Computed values

## ordered Ga0.5Al0.5As0.125Sb0.875 (Cm), substitutional Sn impurity at the Al site (site 4 of 4), 1 in 12
HSE06 results
remark: doubtful: it includes the strain energy of another functional's geometry
substitutional energy: 1.50 eV